DFT results

formula; space group; case; method; result
Al₉Sb₅Te₆; No. 25; (100) facet; r²SCAN+rVV10; E_surf 0.5 J m-2
AlGaO₃; No. 148; temperature: 300; Boltzmann equation in PET-MAD, on a structure that the potential relaxed and DFT didn't; "mean lattice thermal conductivity κL at room temperature (BTE, machine learning potential) 15.19 W/(m·K); lattice thermal conductivity along the most conductive direction at room temperature from the Boltzmann transport equation with a machine-learned potential 16.76 W/(m·K); smallest eigenvalue of κ_lat (ML potential, phonon BTE, T = 300 K) 14.41 W/(m·K); lattice thermal conductivity anisotropy ratio κ_max/κ_min at room temperature (BTE, machine-learned potential) 1.16; MLIP-BTE average κ_lat at room temperature with no isotope scattering 15.31 W/(m·K); avg. phonon linewidth/frequency (300 K, BTE, ML potential) 1.34 %"
In₂AgLa₃Se₈; No. 122; -; r²SCANh; "calculated minimum direct band gap 2.82 eV; crystallographic density Dx 5.83 g/cc; E_compound − E_competing phases 46 meV per atom"
ordered In₀.₅Ga₀.₅N; No. 122; temperature: 300, bands: hse06, carriers: holes, doping: 19; strained cells' levels (r²SCAN, without spin-orbit coupling); hole deformation potential 1.5 eV
MgRh2O4; Fd-3m; temperature: 300; Boltzmann equation in PET-MAD, on a structure that the potential relaxed and DFT didn't; "mean lattice thermal conductivity κL at room temperature (BTE, machine learning potential) 52.53 W/(m·K); lattice thermal conductivity along the most conductive direction at room temperature from the Boltzmann transport equation with a machine-learned potential 52.53 W/(m·K); smallest eigenvalue of κ_lat (ML potential, phonon BTE, T = 300 K) 52.53 W/(m·K); lattice thermal conductivity anisotropy ratio κ_max/κ_min at room temperature (BTE, machine-learned potential) 1.00; MLIP-BTE average κ_lat at room temperature with no isotope scattering 52.80 W/(m·K); avg. phonon linewidth/frequency (300 K, BTE, ML potential) 0.54 %"
Ga₂In₂TeSe₃Cl₄; No. 1; -; HSE06; formation energy -0.9 eV per atom
Be₂PdRh; No. 225; (331) facet; PBEsol; E_surf 2.7 J m-2
Zr₂BS; No. 194; spin-orbit: if heavy; phonons alone in r²SCAN, at 300 K; "intrinsic (phonon-limited) resistivity ρe-ph at room temperature (r²SCAN plus SOC correction, if any) 27.69 μΩ·cm; electron MFP at room temperature (r²SCAN, incl. SOC correction if any) 5.9 nm"